{"formula": "anatase TiO2 with 1 Zn for Ti and 1 O vacancy in 12 formula units", "case": "lowest arrangement found, stress-free, space group Cm", "xc": "HSE06 on r2SCAN+rVV10 geometries", "remark": "not checked against measurements", "theoretical band gap [eV]": 4.1}
{"formula": "wurtzite AlN", "sg": "P63mc", "case": "Bi on Al's site", "xc": "DD-RSH-CAM", "remark": "spin-orbit coupling matters here, and is left out; a charge may not be stable", "transition level above valence band (0/-1) [eV]": 5.38, "transition level below conduction band (0/-1) [eV]": 1.02, "transition level above valence band (-1/-2) [eV]": 5.54, "transition level below conduction band (-1/-2) [eV]": 0.86, "transition level above valence band (-2/-3) [eV]": 6.25, "transition level below conduction band (-2/-3) [eV]": 0.15}
{"formula": "CNH* → CN* + H* on the Si-terminated tetragonal MoSi2(112) surface", "xc": "rev-vdW-DF2", "remark": "not checked against measurements", "reaction energy (each species adsorbed separately) [eV]": -0.12}
{"formula": "titanium dioxide (TiO2)", "sg": "No. 136", "case": "brittle cleavage parallel to the (110) crystallographic plane, rutile-type, interlayer spacing 0.71 Å at the cleavage plane, O as the top layer of each surface", "xc": "r²SCAN", "density of broken bonds [per nm²]": 10.4, "longitudinal elastic stiffness along the plane's normal [GPa]": 479}
{"formula": "SiC", "sg": "F-43m", "case": "in shear on (111) along [-1-12], other stresses relaxed", "xc": "PBEsol", "remark": "the same calculation in r2SCAN missed its lab check", "ideal shear strength (first peak of the true stress) [GPa]": 48.1}
{"formula": "interstitial La in OSG (SiCOH) (a quarter of bridging linkages CH2)", "case": "average of the lowest-energy sites of the cells", "xc": "r²SCAN", "remark": "not checked against measurements; the glass is a bond-switching model", "transition level above valence band (+3/+2) [eV]": 1.53, "transition level above valence band (+2/+1) [eV]": 1.65, "transition level above valence band (+1/0) [eV]": 4.28}
{"formula": "gas-phase reaction SnF4(PH3) → SnF4 + PH3", "xc": "PBE0-D3(BJ)", "Sn-P distance to the leaving ligand in the reactant [Å]": 2.710, "total Wiberg-Mayer bond order to the leaving ligand": 0.46, "relaxed force constant of the bond that breaks [N/m]": 56, "Bader charge on the leaving ligand in the reactant [e]": 0.24, "electronic dissociation energy to unrelaxed fragments [kJ/mol]": 107}
{"formula": "OH/H-terminated Si(100)-(2×1) (one of each per dimer, all OH on the same side of the dimer row)", "case": "F atom (in CHF2; bonded to C; one of 2 alike) of reacted CF2 (turned into CHF2 (with H from the slab, on O)), surface concentration Γ = 0.85 nm⁻²", "xc": "r2SCAN ΔSCF on r2SCAN+rVV10 geometries", "remark": "other products may be lower", "core-level F 1s binding energy (from the vacuum level of the adsorbate-free surface, calibrated to one measured line) [eV]": 691.40}
{"formula": "bilayer of α-In2Se3-type In2S3 (fourfold side down) midway between AbBcA BcCaB and AbBcA CaAbC stacking", "case": "stacking order: bottom → top, anions: uppercase", "xc": "LDA", "remark": "not checked against measurements; rough, as the gap is nearly or fully closed; a layer's own planes slip at some shifts, so it may keep its form only by symmetry", "energy relative to AbBcA BcCaB stacking [meV per unit cell]": 22.80, "interlayer spacing between the facing atomic planes [Å]": 2.954, "electrostatic potential step (vacuum above minus below) [mV]": -2705.9}
{"formula": "ferroelectric lithium tantalate", "sg": "No. 161", "case": "Sb_Ta defect", "xc": "r2SCAN with HSE06 band edges", "zero phonon line (hole capture at charge -2) [eV]": 4.09, "relaxation energy (hole capture at charge -2) [eV]": 1.13, "mean phonon energy (hole capture at charge -2) [meV]": 75, "lower bound on the Huang Rhys factor (hole capture at charge -2)": 15.1, "classical barrier to nonradiative capture (hole capture at charge -2) [eV]": 1.93, "emission width at 300 K (hole capture at charge -2) [eV]": 0.73}
{"formula": "gaseous tris(acetylacetonato)gallium (Ga(acac)3)", "case": "C atom (bonded to 3 H and C; one of 6 alike), free gas-phase molecule", "xc": "r2SCAN on r2SCAN+rVV10 geometries", "Bader charge of C (ground state) [e]": 0.17, "Bader charge of C (with the core hole, counting its charge) [e]": -1.15}
{"formula": "amorphous Si3N4 with 4.3 NH2 and 4.3 NH per nm²", "case": "reaction N-H* + MoO2Cl2 → N-MoO2Cl* + HCl at a full inhibitor layer of benzotriazole (bound by benzotriazole + NH2* → C6H4N3* + NH3; 3.4 per nm²), 1.16 nm² cell", "xc": "rev-vdW-DF2//r2SCAN+rVV10", "remark": "not checked against measurements; its edge-sharing tetrahedra may be unusually reactive; one patch of a glass that a learned potential made; other bonds change too; the by-product is still bonded; the slab has a lower form", "reaction energy (from the separated reactants to an intermediate that still holds the by-product) [eV]": -0.07}